{"compound": "Al5P3AsSb", "space_group": "R3m", "system": "Ge substituting for P (site 2 of 3), 1 in 12", "method": "LDA", "remark": "doubtful", "net spin magnetic moment per cell [μB]": 0.001, "highest spin magnetic moment among all atomic sites [μB]": 0.000}
{"compound": "(001) tetragonal LaZr8 surface", "space_group": "#139", "system": "t_film = 6.8 Å", "method": "TASK", "work function φ [eV]": 2.90}
{"compound": "tetragonal Sr2Mg5In3", "space_group": "#115", "method": "HSE06", "remark": "doubtful", "DOS near E_F (about ±0.4 eV) [states/eV per atom]": 0.436}
{"compound": "orthorhombic AgCu2PS4", "space_group": "#31", "system": "Ir_Ag, on 1 of 4 sublattice sites", "method": "LDA", "net spin magnetic moment per cell [μB]": 1.987, "highest spin magnetic moment among all atomic sites [μB]": 0.782}
{"compound": "cubic Zr3Al2O", "space_group": "#213", "method": "SevenNet-0 (machine-learned potential)", "bulk modulus B_0 [GPa]": 155}
{"compound": "Fr4ZnP2", "space_group": "R-3m", "system": "Si substituting for P, 1 in 8", "method": "r2SCAN", "net spin magnetic moment per cell [μB]": 1, "highest spin magnetic moment among all atomic sites [μB]": 0.236}
{"compound": "(001) monoclinic FrCdI3 surface", "space_group": "#12", "system": "t_film = 12.2 Å", "method": "MS1", "ionization potential [eV]": 6.17}
{"compound": "Au4ZnGe", "space_group": "Fddd", "system": "neutral Ge vacancy, 36-atom cell", "method": "PBEsol", "mean radial displacement of the defect's first coordination shell (positive outward) [Å]": -0.066, "maximum displacement of a host atom from its unrelaxed position [Å]": 0.129}
{"compound": "orthorhombic Mg2GeSiN4", "space_group": "#31", "method": "PBEsol+D3(BJ)", "remark": "doubtful: it includes the strain energy of another functional's geometry", "formation energy per atom [eV per atom]": -1.14}
{"compound": "YGeS", "space_group": "I4/mmm", "system": "(100) surface, 3.7 Å film", "method": "HISS", "theoretical band gap [eV]": 0.00}
{"compound": "beta-B2O3", "space_group": "Cmc21", "system": "(010) surface, 9.2 Å film", "method": "LDA", "remark": "doubtful: it includes the strain energy of another functional's geometry", "surface energy γ [J m⁻²]": 0.91, "lab value": "B2O3 (phase not stated): mean surface energy = 0.096 J/m² (solid)"}
{"compound": "(010) monoclinic Ta2VO6 surface", "space_group": "#12", "system": "t_film = 3.7 Å", "method": "rev-vdW-DF2+U+SOC", "theoretical band gap [eV]": 0.91}
{"compound": "tetragonal ordered Hg0.4Zn0.6Te", "space_group": "#119", "method": "Stillinger-Weber (force field)", "VRH shear modulus G [GPa]": 17.49, "Hill-averaged Young's modulus [GPa]": 46.79, "elastic constant C11 [GPa]": 76.93, "elastic constant C12 [GPa]": 31.03, "elastic constant C13 [GPa]": 37.79, "elastic constant C33 [GPa]": 65.37}
{"compound": "orthorhombic VNi3", "space_group": "#59", "method": "HSE06", "DOS near E_F (about ±0.2 eV) [states/eV per atom]": 0.479}
{"compound": "orthorhombic NbW2ReSe8", "space_group": "#44", "method": "r2SCAN+rVV10", "theoretical largest E_g near the Fermi energy [eV]": 0.796, "theoretical HOMO-LUMO gap [eV]": 0.796}
{"compound": "Hf2Co2In", "space_group": "P4/mbm", "system": "(100) surface, 10.6 Å film", "method": "HSEsol", "work function φ [eV]": 3.60}
{"compound": "orthorhombic Si3C", "space_group": "#63", "method": "PBEsol", "average volume per atom [Å³/atom]": 14.7}
{"compound": "tetragonal W3B2", "space_group": "#127", "method": "r2SCAN", "formation energy per atom [eV per atom]": -0.28}
{"compound": "triclinic Zr2CrWTa4C8", "space_group": "#2", "method": "HSE06", "average volume per atom [Å³/atom]": 11.2}
{"compound": "(11-20) trigonal KMgSbCl6 surface", "space_group": "#149", "system": "t_film = 10.0 Å", "method": "HISS", "theoretical band gap [eV]": 4.61}
{"compound": "(100) orthorhombic CdHg4STe4 surface", "space_group": "#44", "system": "t_film = 6.8 Å", "method": "PBEsol", "ionization potential [eV]": 5.06}
{"compound": "(110) tetragonal MgSc4Ag5 surface", "space_group": "#123", "system": "t_film = 9.4 Å", "method": "r2SCAN", "work function φ [eV]": 3.67}
{"compound": "SC16 GaAs", "space_group": "#205", "system": "W_Ga, on 1 of 16 sublattice sites", "method": "r2SCAN50", "remark": "doubtful: the moment doesn't fit the electron count, so bands are partly filled on this k-mesh", "theoretical largest E_g near the Fermi energy [eV]": 1.025, "theoretical HOMO-LUMO gap [eV]": 0.000, "net spin magnetic moment per cell [μB]": 2, "highest spin magnetic moment among all atomic sites [μB]": 1.699, "lab value": "undoped GaAs (F-43m): band gap = 1.4 eV (300 K)"}
{"compound": "NiSiSe", "space_group": "Pca21", "system": "(010) surface, 11.4 Å film", "method": "HISS", "E_vac − E_CBM [eV]": 5.09}
{"compound": "(11-20) rhombohedral NiAgAl3 surface", "space_group": "#160", "system": "t_film = 7.1 Å", "method": "r2SCAN", "work function φ [eV]": 4.15}
{"compound": "tetragonal ordered BaIn2.5Ga1.5", "space_group": "#115", "system": "Ga_i[0], 30-atom supercell, elemental reference states", "method": "PBEsol", "defect formation enthalpy ΔH_f [eV]": 1.58}
{"compound": "Ti3Ga", "space_group": "Pm-3n", "method": "r2SCAN+D3(BJ)", "DOS near E_F (about ±0.4 eV) [states/eV per atom]": 1.223}
{"compound": "tetragonal LaYAgZn", "space_group": "#99", "method": "r2SCAN", "average volume per atom [Å³/atom]": 25.0}
{"compound": "tetragonal ordered Hf1.5Zr0.5Rh", "space_group": "#123", "system": "V_Hf[0] (13-fold site), 24-atom supercell", "method": "r2SCAN", "mean radial displacement of the defect's first coordination shell (positive outward) [Å]": 0.008, "maximum displacement of a host atom from its unrelaxed position [Å]": 0.228}
{"compound": "NiSi", "system": "(001) surface slab, thickness ≈ 8 Å, Pd substituted for the outermost Ni", "method": "PBEsol", "DOS near E_F (about ±0.2 eV) [states/eV per atom]": 0.420}
{"compound": "trigonal Pb3Hf2TiO9", "space_group": "#156", "system": "Nb_Hf (site 1 of 2), on 1 of 4 sublattice sites", "method": "r2SCAN", "net spin magnetic moment per cell [μB]": 1, "highest spin magnetic moment among all atomic sites [μB]": 0.420}
{"compound": "(100) orthorhombic LiRuO3 surface", "space_group": "#62", "system": "t_film = 10.3 Å", "method": "PBEsol", "DOS near E_F (about ±0.2 eV) [states/eV per atom]": 0.618}